r2SCAN+rVV10 gives SrHg₂Cl₆ (C2/m, no. 12) a dNN(Hg–Cl) of 2.39 angstrom and a dNN(Sr–Cl) of 2.90 angstrom.

r²SCAN predicts that WPdAu (P4/nmm) has a dNN(W–Pd) of 2.72 angstrom and an Au–Au nearest-neighbor distance of 2.76 angstrom.

r2SCAN+U gives 2H-BaMnO₃ (P6₃/mmc, no. 194) a dNN(Mn–O) of 1.90 angstrom and a dNN(Ba–O) of 2.86 angstrom.

r2SCAN+rVV10 predicts that BaPb₂Sn₃Te₆ (C2/m, no. 12) has a dNN(Sn–Te) of 3.10 angstrom, a dNN(Pb–Te) of 3.26 angstrom and a dNN(Ba–Te) of 3.38 angstrom.

r2SCAN+U gives K4Cr2O7 (C2) a dNN(Cr–O) of 1.66 angstrom and a dNN(K–O) of 2.54 angstrom.

r2SCAN+rVV10 gives Ba₂SiSe₂S₂ (P2₁/m, no. 11) a dNN(Si–S) of 2.12 angstrom, a dNN(Si–Se) of 2.26 angstrom and a dNN(Ba–S) of 3.07 angstrom.

r²SCAN predicts that BaCuMnSe₃ (P2₁/m, no. 11) has a dNN(Cu–Se) of 2.44 angstrom, a dNN(Mn–Se) of 2.53 angstrom and a dNN(Ba–Se) of 3.27 angstrom.

r²SCAN predicts that Tl2SrTa2O7 (I4/mmm) has a dNN(Ta–O) of 1.87 angstrom, a dNN(Sr–O) of 2.75 angstrom and a dNN(Tl–O) of 2.86 angstrom.

r²SCAN gives FeNi9Cu2 (P4/mmm) a dNN(Fe–Ni) of 2.47 angstrom, a dNN(Ni–Cu) of 2.47 angstrom and a Ni–Ni nearest-neighbor distance of 2.47 angstrom.

r²SCAN gives Sc3CuZn3 (Imm2) a dNN(Cu–Zn) of 2.40 angstrom, a Zn–Zn nearest-neighbor distance of 2.53 angstrom, a dNN(Sc–Cu) of 2.76 angstrom and a dNN(Sc–Zn) of 2.83 angstrom.

r²SCAN gives Li2WO4-IV (C2/c) a dNN(W–O) of 1.79 angstrom and a dNN(Li–O) of 1.96 angstrom.

r²SCAN predicts that Rb₂GaPu₃O₁₂ (C2/m, no. 12) has a dNN(Pu–O) of 1.88 angstrom, a dNN(Ga–O) of 1.92 angstrom and a dNN(Rb–O) of 3.24 angstrom.

r²SCAN gives La4RhAg (F-43m) a dNN(La–Rh) of 2.91 angstrom, an Ag–Ag nearest-neighbor distance of 3.18 angstrom and a dNN(La–Ag) of 3.42 angstrom.

r2SCAN+U gives Tl₂NiIrO₆ (C2/m, no. 12) a dNN(Ir–O) of 1.97 angstrom, a dNN(Ni–O) of 2.04 angstrom and a dNN(Tl–O) of 2.18 angstrom.

r2SCAN+rVV10 predicts that NH₄LuCl₄ (C2/c, no. 15) has a dNN(N–H) of 1.02 angstrom, a dNN(H–Cl) of 2.23 angstrom and a dNN(Lu–Cl) of 2.48 angstrom.

r²SCAN gives ZrMn₃B₂ (P6/mmm, no. 191) a dNN(Mn–B) of 2.13 angstrom and a dNN(Zr–B) of 2.90 angstrom.

r2SCAN+rVV10 predicts that EuI₂ (Pnma, no. 62) has a dNN(Eu–I) of 3.26 angstrom.

r²SCAN predicts that SrSeF₆ (Fm-3m, no. 225) has a dNN(Se–F) of 1.94 angstrom and a dNN(Sr–F) of 2.41 angstrom.

r²SCAN predicts that Y₂Ir₁₂P₇ (P-3, no. 147) has a dNN(Ir–P) of 2.28 angstrom and a dNN(Y–P) of 2.98 angstrom.

r2SCAN+rVV10 gives NbPd₃Se₄ (P-43m, no. 215) a dNN(Nb–Se) of 2.49 angstrom and a dNN(Pd–Se) of 2.50 angstrom.

r²SCAN gives Li₂CaH₄ (I4₁/amd, no. 141) a dNN(Li–H) of 2.00 angstrom and a dNN(Ca–H) of 2.23 angstrom.

r2SCAN+rVV10 gives NaNd₄N₂I₇ (Pna2₁, no. 33) a dNN(Nd–N) of 2.30 angstrom, a dNN(Na–I) of 3.02 angstrom and a dNN(Nd–I) of 3.11 angstrom.

r²SCAN predicts that HfPdPt (P-3m1, no. 164) has a dNN(Hf–Pt) of 2.67 angstrom and a Pd–Pd nearest-neighbor distance of 2.75 angstrom.

r²SCAN predicts that Y₃As₂P (Fddd, no. 70) has a dNN(Y–P) of 2.86 angstrom and a dNN(Y–As) of 2.89 angstrom.

r2SCAN+rVV10 gives C13H9IN2O6 (P-1) a dNN(C–I) of 2.09 angstrom.

r2SCAN+rVV10 predicts that Ca₂SnBi (P4/mmm, no. 123) has a dNN(Ca–Bi) of 3.38 angstrom and a dNN(Ca–Sn) of 3.38 angstrom.

r2SCAN+rVV10 gives NaHg₂F₈ (C2/m, no. 12) a dNN(Hg–F) of 1.96 angstrom and a dNN(Na–F) of 2.18 angstrom.

r²SCAN gives Sc₂RuSnC (P4/mmm, no. 123) a dNN(Ru–C) of 1.99 angstrom, a dNN(Sc–C) of 2.28 angstrom and a dNN(Sc–Sn) of 3.03 angstrom.

r²SCAN gives Y₂NiGe₂ (C2/m, no. 12) a dNN(Ni–Ge) of 2.39 angstrom and a dNN(Y–Ge) of 2.93 angstrom.

r²SCAN predicts that Nb₂CuP (P2₁/m, no. 11) has a dNN(Cu–P) of 2.25 angstrom and a dNN(Nb–P) of 2.58 angstrom.

r²SCAN predicts that UMoC₂ (Pnma, no. 62) has a dNN(Mo–C) of 2.15 angstrom and a dNN(U–C) of 2.39 angstrom.

r²SCAN predicts that Mg15Cu (P-6m2) has a dNN(Mg–Cu) of 3.00 angstrom and a Mg–Mg nearest-neighbor distance of 3.04 angstrom.